Simulation summary

atomic N adsorbed on Ru(0001) precovered with 1.3 cod per nm², 1.59 nm² cell, cod: 1,5-cyclooctadiene by optB88-vdW//rev-vdW-DF2 (remark: the same calculation in rev-vdW-DF2 missed its lab check on clean surfaces; the clean surface's cell may differ in width) => weakening of adsorption relative to the clean surface (positive if weaker) -0.08 eV
CO$_2$ on O-precovered Rh(211) (7.5 O/nm²), 1.07 nm² cell by rev-vdW-DF2 (remark: this method missed its lab check on clean surfaces; it binds differently on the clean surface) => weakening of adsorption relative to the clean surface (positive if weaker) 0.40 eV
CHOH adsorbed on the Mo(110) surface precovered with 1.8 × 10^14 CH$_2$CHCHCH$_2$/cm², 1.12 nm² cell by RPBE//rev-vdW-DF2 (remark: the same calculation in rev-vdW-DF2 missed its lab check on clean surfaces; an adsorbed state may be short-lived; the layer has a lower arrangement that the search missed) => weakening of adsorption relative to the clean surface (positive if weaker) 0.02 eV